Computed values

reaction Ru(C2H5)Cp(CO)2* → Ru(C2H4)Cp(CO)2* + H* on Ru(10-15) precovered with 11.8 H per nm², 1.69 nm² cell; r2SCAN+rVV10//rev-vdW-DF2 (remark: the same calculation in rev-vdW-DF2 missed its lab check on clean surfaces' barriers; the barrier may be too high, as the path starts above the reactants' lowest state; it binds differently on the clean surface); transition-state destabilisation relative to the clean surface, both energies referenced to the gas (positive = less stable): 1.59 eV